amorphous 73SnO₂·15GeO₂·12ZnO
functional: r2SCAN with HSE06's shift
remark: a learned potential made the glass
computed Tauc gap energy E_T: 2.344 eV
index of refraction at 633 nm: 2.039